Simulation summary

- transgranular (lattice) diffusion of As in fcc Ir: r²SCAN (remark: this method missed its lab check) energy of the substitutional As above the most stable state of As there 0.00 eV, energy of the pair of substitutional As and a vacancy on Ir sites above the most stable state of As there 1.03 eV